- CuHo₂KSe₄ (0 0 1) surface (Cmcm): r2SCAN+rVV10 surface energy 0.62 J/m²
- ordered Cd₀.₈Zn₀.₂Te (1 2 0) surface (I-4): r2SCAN+rVV10 surface energy 0.38 J/m²
- Nb3Au (Pm-3n), (210) surface: r2SCAN+rVV10 surface energy 2.65 J/m²
- Zr6NiAl2 (P-62m), (10-10) surface, no spin: r2SCAN meta-GGA surface energy 1.94 J/m²
- In₇AgRb₂ (1 1 1) surface (P-4m2): r2SCAN meta-GGA surface energy 0.48 J/m²
- IrCo₂ (1 1 1) surface (Cm): r2SCAN meta-GGA surface energy 2.32 J/m²
- Bi3FeNb12O36 (P1), (001) surface: r2SCAN meta-GGA surface energy 0.84 J/m²
- AlNi₃GdB (10-12) surface (P6/mmm): r2SCAN meta-GGA surface energy 1.91 J/m²
- Sc3CuAl3Ge2 (P-62m), (11-21) surface: r2SCAN meta-GGA surface energy 1.28 J/m²
- RbSbTe2 (R-3m), (01-12) surface: r2SCAN+rVV10 surface energy 0.32 J/m²
- MgAg₂SiTe₄ (1 2 1) surface (I-4): r2SCAN meta-GGA (remark: may be polar) surface energy 0.36 J/m²
- Zr₈C₄N₃ (2 0 -1) surface (C2/m): r2SCAN meta-GGA surface energy 1.72 J/m²
- Co₅Mg₂B₄ (0 1 0) surface (Fmmm): r2SCAN meta-GGA surface energy 2.03 J/m²
- SbN₉ (11-23) surface (R-3): r2SCAN+rVV10 surface energy 0.22 J/m²
- Ta2Mo3 (I4/mmm), (103) surface: r2SCAN+rVV10 surface energy 3.66 J/m²
- Ga₄Sc₃La₂ (2 0 -1) surface (P2₁/c): r2SCAN+rVV10 surface energy 1.42 J/m²